Simulation summary

At the HSE06 level, NbMoSeTe3 in P3m1, no. 156 (under biaxial strain of -1.5% in the (0001) plane) shows a calculated E_g of 0.00 eV.
At the LMBJ level, TiSiO4 in I41/a, no. 88 (with the lattice vectors of ZrSiO4) shows a calculated E_g of 3.11 eV.
According to LDA, Ba2AuSb in Fm-3m has a calculated E_g of 0.59 eV.
At the HSE12+SOC level, ordered Zr0.5Ti0.5Ta5 in C2/m, no. 12 shows a calculated E_g of 0.00 eV.